Calculated properties

CCSD(T)//ωB97X-D3(BJ) predicts that the gas-phase dissociation SeOCl → SeO + Cl (remark: not checked against measurements) has a bond dissociation energy (BDE) at 0 K of 2.24 eV.
PBE0-D3(BJ)//ωB97X-D3(BJ) gives the gas-phase dissociation Co(NH2)(chd) → Co(chd) + NH2 (chd: 1,3-cyclohexadiene) (remark: not checked against measurements; a ground state's spin is unsure) a bond dissociation energy (BDE) at 0 K of 3.42 eV.
r²SCAN-D4//ωB97X-D3(BJ) predicts that Mo(C₂H₄)(CO)₅(g) dissociating to Mo(C₂H₄)(CO)₄(g) and CO(g) (remark: not checked against measurements) has a bond dissociation energy (BDE) at 0 K of 1.58 eV.
r²SCAN-D4//ωB97X-D3(BJ) predicts that the gas-phase dissociation SiOCl(OH) → SiO(OH) + Cl (remark: not checked against measurements) has a bond dissociation energy (BDE) at 0 K of 4.41 eV.
ωB97M-V//ωB97X-D3(BJ) predicts that the reaction AlHI(g) → AlI(g) + H(g) (remark: not checked against measurements) has a bond dissociation energy (BDE) at 0 K of 1.41 eV.
PBE0-D3(BJ)//ωB97X-D3(BJ) predicts that the gas-phase dissociation Rh(PMe3) → Rh + PMe3 (remark: not checked against measurements; a ground state's spin is unsure; an atom's spin-orbit lowering may be too small) has a bond dissociation energy (BDE) at 0 K of 2.16 eV.
r²SCAN-D4//ωB97X-D3(BJ) gives the gas-phase dissociation IrCp2 → IrCp + Cp (remark: not checked against measurements) a bond dissociation energy (BDE) at 0 K of 4.43 eV.
ωB97M-V//ωB97X-D3(BJ) predicts that the gas-phase dissociation Al(iPr)Cl2 → Al(iPr)Cl + Cl (remark: not checked against measurements) has a bond dissociation energy (BDE) at 0 K of 5.13 eV.
B2GP-PLYP-D3(BJ)//ωB97X-D3(BJ) gives the gas-phase dissociation c-C3F6O → C3F5O (SMILES FC(F)(F)[C]1OC1(F)F) + F (parent molecule: hexafluoropropylene oxide) (remark: not checked against measurements) a bond dissociation energy (BDE) at 0 K of 4.95 eV.
PBE0-D3(BJ)//ωB97X-D3(BJ) predicts that the gas-phase dissociation TeMeBr → TeMe + Br (remark: not checked against measurements) has a bond dissociation energy (BDE) at 0 K of 2.21 eV.
B2GP-PLYP-D3(BJ)//ωB97X-D3(BJ) predicts that the reaction MoO₂HCl(g) → Mo(O)HCl(g) + O(g) (remark: not checked against measurements) has a bond dissociation energy (BDE) at 0 K of 6.60 eV.
B2GP-PLYP-D3(BJ)//ωB97X-D3(BJ) predicts that the gas-phase dissociation Ru(acac)2(CO)2 → Ru(acac)2(CO) + CO (acac: acetylacetonato) (remark: not checked against measurements) has a bond dissociation energy (BDE) at 0 K of 1.78 eV.
ωB97M-V//ωB97X-D3(BJ) gives the gas-phase dissociation GeH2Me2 → GeH2Me + CH3 (remark: not checked against measurements) a bond dissociation energy (BDE) at 0 K of 3.36 eV.
B2GP-PLYP-D3(BJ)//ωB97X-D3(BJ) predicts that the gas-phase dissociation AlO2 → AlO + O (remark: not checked against measurements) has a bond dissociation energy (BDE) at 0 K of 3.91 eV.
r²SCAN-D4//ωB97X-D3(BJ) predicts that the gas-phase dissociation TaCl4(O2CH) → TaCl4 + O2CH (remark: not checked against measurements) has a bond dissociation energy (BDE) at 0 K of 4.08 eV.
B2GP-PLYP-D3(BJ)//ωB97X-D3(BJ) predicts that the reaction PdOF(g) → PdF(g) + O(g) (remark: not checked against measurements) has a bond dissociation energy (BDE) at 0 K of 2.72 eV.